Simulation summary

Measurements on LaNbO4 (C2/c) find a refractive index of 2.087 (at 589 nm, least principal value). r²SCAN predicts that tetragonal lanthanum niobate [No. 88] has a lowest optical phonon at the zone centre (negative if imaginary) of 87.70 cm⁻¹, a mean electronic relative permittivity of 4.328, a long-wavelength refractive index (mean over directions) of 2.080 and a birefringence (extraordinary less ordinary index) of -0.049.

In the lab, unstrained BaFCl (tetragonal, P4/nmm) shows a refractive index of 1.64 (at 589 nm). r2SCAN+D4 gives matlockite-type BaFCl (strained +3.6% in shear between [001] and [110]) a lowest optical phonon at the zone centre (negative if imaginary) of 82.35 cm⁻¹, a mean electronic relative permittivity of 2.829 and a long-wavelength refractive index (mean over directions) of 1.682.

HSE gives triclinic AlTlZnSeTe$_{3}$ [No. 1] a lowest optical phonon at the zone centre (negative if imaginary) of 51.61 cm⁻¹.

GGA-PBEsol predicts that corundum-type vanadium sesquioxide (-3.6% biaxial (10-10) strain at constant perpendicular cell length) (remark: doubtful) has a lowest optical phonon at the zone centre (negative if imaginary) of 217.3 cm⁻¹.

HSE predicts that Zr3VP4 [P3m1] has a lowest optical phonon at the zone centre (negative if imaginary) of 116.3 cm⁻¹.

rVV10 gives orthorhombic silicon ditelluride [No. 72] (6 GPa) a lowest optical phonon at the zone centre (negative if imaginary) of 50.45 cm⁻¹.

r2SCAN+rVV10 predicts that trigonal V$_{2}$TiS$_{4}$Se$_{2}$ [No. 164] has a lowest optical phonon at the zone centre (negative if imaginary) of 26.96 cm⁻¹.

HSE predicts that tetragonal Y$_{2}$SbTe [No. 123] (at the lattice parameters of In$_{2}$SbTe) has a lowest optical phonon at the zone centre (negative if imaginary) of 56.16 cm⁻¹.

GGA-PBEsol gives orthorhombic HgCu$_{2}$GeS$_{2}$Te$_{2}$ [No. 42] (under biaxial strain of -1.6% in the (010) plane) a lowest optical phonon at the zone centre (negative if imaginary) of 26.46 cm⁻¹.

GGA-PBEsol predicts that orthorhombic AuRhWV [No. 47] has a lowest optical phonon at the zone centre (negative if imaginary) of 81.09 cm⁻¹.

GGA-PBEsol gives tetragonal Na$_{2}$CsBN$_{2}$ [No. 139] a lowest optical phonon at the zone centre (negative if imaginary) of 88.40 cm⁻¹, a mean electronic relative permittivity of 3.764, a mean lattice thermal conductivity at 300 K of 2.605 W/(m K), a lattice thermal conductivity across the c axis at 300 K of 2.897 W/(m K), a lattice thermal conductivity along the c axis at 300 K of 2.021 W/(m K) and a mean lattice thermal conductivity at 300 K with a single isotope of each element of 2.601 W/(m K).

r²SCAN predicts that tetragonal ordered Ba$_{0.5}$Sr$_{0.5}$AgTeF [No. 99] has a lowest optical phonon at the zone centre (negative if imaginary) of 42.77 cm⁻¹, a mean electronic relative permittivity of 5.700 and a long-wavelength refractive index (mean over directions) of 2.388.

GGA-PBEsol gives trigonal IrRbS$_{2}$ [No. 164] a lowest optical phonon at the zone centre (negative if imaginary) of 69.59 cm⁻¹, a mean electronic relative permittivity of 8.888 and a long-wavelength refractive index (mean over directions) of 2.981.

r²SCAN gives Ga2NSb [Pmc21] a lowest optical phonon at the zone centre (negative if imaginary) of 42.50 cm⁻¹.

r²SCAN gives trigonal W$_{5}$Mo$_{4}$ [No. 164] (strained +1.5% in shear between [1-100] and [0001]) a lowest optical phonon at the zone centre (negative if imaginary) of 119.3 cm⁻¹.

GGA-PBEsol predicts that orthorhombic VTaN$_{2}$ [No. 36] has a lowest optical phonon at the zone centre (negative if imaginary) of 191.4 cm⁻¹.